Q: What does DFT-r2SCAN give for Hf1 Rh5 Y4 (P4/mmm, #123)?
A: The shear elastic modulus is 36.4 GPa, the tensile modulus is 99.9 GPa, the ν is 0.37, the ρ_calc is 8.98 g cm⁻³, the bulk modulus under hydrostatic loading is 128 GPa and the universal anisotropy is 0.19.

Q: What does DFT-r2SCAN give for Co1 Mn2 Zn1 (P4mm, #99)?
A: The shear elastic modulus is 68.8 GPa, the tensile modulus is 171 GPa, the ν is 0.24, the ρ_calc is 7.46 g cm⁻³, the bulk modulus under hydrostatic loading is 109 GPa and the universal anisotropy is 1.9.

Task: estimate the DFT-r2SCAN result for La2Mg16Ag (R3m).
Answer: shear elastic modulus 27.5 GPa, tensile modulus 67.4 GPa, ν 0.23, ρ_calc 2.79 g cm⁻³, bulk modulus under hydrostatic loading 41.2 GPa and universal anisotropy 0.12

Q: What does DFT-r2SCAN give for Ir2 S2 Y7 (Imm2, #44)?
A: The shear elastic modulus is 36.4 GPa, the tensile modulus is 93.7 GPa, the ν is 0.29, the ρ_calc is 6.71 g cm⁻³, the bulk modulus under hydrostatic loading is 72.0 GPa and the universal anisotropy is 0.41.

Q: What does DFT-r2SCAN give for In1 Pt3 (I4/mmm, #139)?
A: The shear elastic modulus is 53.0 GPa, the tensile modulus is 147 GPa, the ν is 0.39, the ρ_calc is 17.9 g cm⁻³, the bulk modulus under hydrostatic loading is 215 GPa and the universal anisotropy is 0.91.
Experiment gives In1 Pt3 (yixunite, Pm-3m) a density of 18.33 g/cm³.

Task: estimate the DFT-r2SCAN result for Ge1 La1 Mn2 P1 (I4mm, #107).
Answer: shear elastic modulus 54.8 GPa, tensile modulus 132 GPa, ν 0.20, ρ_calc 6.25 g cm⁻³, bulk modulus under hydrostatic loading 71.7 GPa and universal anisotropy 0.44

Q: What does DFT-r2SCAN give for Al1 Ir1 Pd1 Zn1 (P4mm, #99)?
A: The shear elastic modulus is 83.9 GPa, the tensile modulus is 221 GPa, the ν is 0.32, the ρ_calc is 11.8 g cm⁻³, the bulk modulus under hydrostatic loading is 199 GPa and the universal anisotropy is 0.66.

Q: What does r2SCAN+rVV10 give for Sn3Bi2Sb6 (R-3m)?
A: The shear elastic modulus is 25.7 GPa, the tensile modulus is 63.5 GPa, the ν is 0.23, the ρ_calc is 7.40 g cm⁻³, the bulk modulus under hydrostatic loading is 38.8 GPa and the universal anisotropy is 1.8.

Task: estimate the r2SCAN+rVV10 result for As2 Ba2 Pt1 (C2/m, #12).
Answer: shear elastic modulus 28.4 GPa, tensile modulus 72.6 GPa, ν 0.28, ρ_calc 7.21 g cm⁻³, bulk modulus under hydrostatic loading 54.6 GPa and universal anisotropy 0.21

Q: What does DFT-r2SCAN give for Co3 Cr1 N4 (I-42m, #121)?
A: The shear elastic modulus is 53.0 GPa, the tensile modulus is 144 GPa, the ν is 0.36, the ρ_calc is 5.92 g cm⁻³, the bulk modulus under hydrostatic loading is 168 GPa and the universal anisotropy is 1.1.

Task: estimate the DFT-r2SCAN result for Ir1 La1 N1 P1 (P4/nmm, #129).
Answer: shear elastic modulus 102 GPa, tensile modulus 258 GPa, ν 0.27, ρ_calc 9.83 g cm⁻³, bulk modulus under hydrostatic loading 185 GPa and universal anisotropy 0.39

Q: What does DFT-r2SCAN give for Sc1 Si3 (Cmcm, #63)?
A: The shear elastic modulus is 73.0 GPa, the tensile modulus is 175 GPa, the ν is 0.20, the ρ_calc is 3.22 g cm⁻³, the bulk modulus under hydrostatic loading is 95.6 GPa and the universal anisotropy is 0.26.

Task: estimate the DFT-r2SCAN result for HfNiCuZn (F-43m).
Answer: shear elastic modulus 39.9 GPa, tensile modulus 110 GPa, ν 0.38, ρ_calc 10.9 g cm⁻³, bulk modulus under hydrostatic loading 156 GPa and universal anisotropy 0.48

Q: What does DFT-r2SCAN give for Ca5 In6 Y1 (Immm, #71)?
A: The shear elastic modulus is 23.3 GPa, the tensile modulus is 59.0 GPa, the ν is 0.26, the ρ_calc is 4.85 g cm⁻³, the bulk modulus under hydrostatic loading is 41.5 GPa and the universal anisotropy is 3.1.

Task: estimate the r2SCAN+U result for Fe3(HPO4)4·4H2O (P2_1/c, #14).
Answer: shear elastic modulus 34.4 GPa, tensile modulus 85.5 GPa, ν 0.24, ρ_calc 2.82 g cm⁻³, bulk modulus under hydrostatic loading 54.3 GPa and universal anisotropy 0.19

Task: estimate the DFT-r2SCAN result for P5 Sc1 (P2_1/m, #11).
Answer: shear elastic modulus 52.9 GPa, tensile modulus 128 GPa, ν 0.21, ρ_calc 2.95 g cm⁻³, bulk modulus under hydrostatic loading 71.5 GPa and universal anisotropy 0.28

Task: estimate the r2SCAN+rVV10 result for AgCuCdSnSe4 (I-4).
Answer: shear elastic modulus 16.1 GPa, tensile modulus 44.1 GPa, ν 0.37, ρ_calc 5.78 g cm⁻³, bulk modulus under hydrostatic loading 57.7 GPa and universal anisotropy 0.97

Q: What does DFT-r2SCAN give for Ir3 Mg3 Si8 (F-43m, #216)?
A: The shear elastic modulus is 60.8 GPa, the tensile modulus is 159 GPa, the ν is 0.31, the ρ_calc is 6.39 g cm⁻³, the bulk modulus under hydrostatic loading is 139 GPa and the universal anisotropy is 0.12.

Q: What does DFT-r2SCAN give for As2 Ca1 Rh2 (P4/nmm, #129)?
A: The shear elastic modulus is 34.5 GPa, the tensile modulus is 95.0 GPa, the ν is 0.38, the ρ_calc is 7.34 g cm⁻³, the bulk modulus under hydrostatic loading is 127 GPa and the universal anisotropy is 0.35.

Q: What does DFT-r2SCAN give for anilite (Cu7S4)?
A: The shear elastic modulus is 18.3 GPa, the tensile modulus is 51.5 GPa, the ν is 0.40, the ρ_calc is 5.70 g cm⁻³, the bulk modulus under hydrostatic loading is 90.0 GPa and the universal anisotropy is 1.7.
When Cu7S4 (Pnma) is measured, the density is 5.68 g/cm³ (anilite, calculated from X-ray cell).

Task: estimate the DFT-r2SCAN result for Ga1 Tb1 (Cmcm, #63).
Answer: shear elastic modulus 46.1 GPa, tensile modulus 114 GPa, ν 0.24, ρ_calc 7.90 g cm⁻³, bulk modulus under hydrostatic loading 71.8 GPa and universal anisotropy 0.38

Task: estimate the DFT-r2SCAN result for Al5 Ba4 Ca1 Sn1 (P-6m2, #187).
Answer: shear elastic modulus 24.1 GPa, tensile modulus 58.5 GPa, ν 0.21, ρ_calc 4.14 g cm⁻³, bulk modulus under hydrostatic loading 34.2 GPa and universal anisotropy 0.05

Q: What does r2SCAN+U give for Co1 F4 Sn1 (P-1, #2)?
A: The shear elastic modulus is 27.8 GPa, the tensile modulus is 64.7 GPa, the ν is 0.17, the ρ_calc is 5.08 g cm⁻³, the bulk modulus under hydrostatic loading is 30.1 GPa and the universal anisotropy is 0.76.

Q: What does DFT-r2SCAN give for Al1 Cu2 Y4 Zn1 (R-3m, #166)?
A: The shear elastic modulus is 33.4 GPa, the tensile modulus is 86.4 GPa, the ν is 0.29, the ρ_calc is 5.39 g cm⁻³, the bulk modulus under hydrostatic loading is 69.0 GPa and the universal anisotropy is 0.43.